Q: What does GGA-PBE give for a slab cut parallel to the (10-10) plane of NiCuTe2 (about 7 Å thick, with Se for the outermost Te)?
A: The average distance from each atom to its closest neighbor is 2.549 Å, the thickness between the outermost atoms is 5.296 Å and the distance from a substituent to the closest unsubstituted atom of the slab is 2.591 Å.

Q: What does GGA-PBEsol give for the trigonal NiMnSeTe (11-20) surface [P3m1] (5.8 Å film) (remark: doubtful)?
A: The mean density of states in a window of roughly ±0.2 eV centred on E_F is 0.591 states/eV per atom and the near-E_F spin polarization is 24.07 %.

Task: estimate the B3LYP result for a sheet of ZrSnS4 [P2/m] (5 layers).
Answer: calculated E_g^dir 1.970 eV

Task: estimate the MACE-MPA-0 (machine-learned potential) result for tetragonal LaGe2NbO8 [I-4m2].
Answer: bulk elastic modulus 156 GPa